Simulation summary

Within r2SCAN+rVV10, ZnAs2 (zinc diarsenide) (space group #98) is found to have a magnetic moment of 0.00 μB/atom.

The Pt_B defect in cubic boron phosphide was studied in the study of a defect (r2SCAN, against HSE06's band edges), where its formation energy of the defect with the Fermi level at mid-gap, under growth conditions that favour it equals 4.03 eV.

Within r2SCAN, Hf2CoCuSn2(110) (space group #122) (ISPIN = 1) is found to have a surface energy σ of 2.00 J m-2.

Within r2SCAN+rVV10, Ti6ON5 (space group #12) is found to have a theoretical density of 5.44 g/cc, a decomposition energy ΔEd (compound minus competing phases) of 4 meV per atom, an energy of cohesion of 6.86 eV/atom and a D(EF) of 0.49 per eV per atom.